O vacancy filled by one H in amorphous InGaZnO₄, total charge 0, r(H–Zn) = 1.65 Å, r(H–Ga) = 1.73 Å, r(H···O) = 2.48 Å to the nearest O by r2SCAN meta-GGA (remark: a learned potential made the glass) -> Bader charge of H -0.41 e
interstitial H in amorphous Ga-Zn oxide (Ga:Zn = 1:1), charge 0, with H bonded to Zn at 1.67 Å, Zn at 1.90 Å, and 2.24 Å from the nearest O by r2SCAN meta-GGA (remark: a learned potential made the glass) -> Bader charge of H -0.17 e
TiB₂ (P6/mmm, #191), H bound to the Ti vacancy, hydrogen with 1 B in its first coordination shell by r2SCAN meta-GGA -> Bader charge of H -0.29 e, Bader volume of H 3.8 Å³
hydrogen-occupied oxygen vacancy (one H) in a-In-Sn-Zn-O, metal atomic ratio In:Sn:Zn = 3:1:2, total charge 0, r(H–In) = 1.85 Å, r(H–Sn) = 1.94 Å, r(H···O) = 2.50 Å to the nearest O by r2SCAN meta-GGA (remark: a learned potential made the glass) -> Bader charge of H -0.37 e
interstitial H in non-crystalline In-Zn oxide of metal ratio In:Zn = 1:5, charge 0, H coordinated by 2 Zn (1.67 Å, 1.73 Å), nearest-neighbour O of H at 2.18 Å by r2SCAN meta-GGA (remark: a learned potential made the glass) -> Bader charge of H -0.19 e
Si (Fd3̄m, #227), cleavage along a (111) plane decorated with H interstitials, 3.9 H atoms/nm² (1 per 2 primitive in-plane cells), charge-neutral supercell, cleavage plane between atomic layers 2.36 Å apart, H in the crystal prior to cleavage by r2SCAN meta-GGA -> Bader charge of H -0.66 e, shortest H-Si distance 1.649 Å, expansion normal to the sheet 0.33 Å
hydrogen-occupied oxygen vacancy (one H) in a-In-Ga-Zn-O, metal atomic ratio In:Ga:Zn = 3:1:1, total charge 0, r(H–Zn) = 1.75 Å, r(H–In) = 1.85 Å, r(H···O) = 2.27 Å to the nearest O by r2SCAN meta-GGA (remark: a learned potential made the glass) -> Bader charge of H -0.34 e
interstitial H in non-crystalline Ga-Zn oxide of metal ratio Ga:Zn = 1:5, charge 0, H coordinated by 2 Zn (1.68 Å, 1.83 Å), nearest-neighbour O of H at 2.45 Å by r2SCAN meta-GGA (remark: a learned potential made the glass) -> Bader charge of H -0.27 e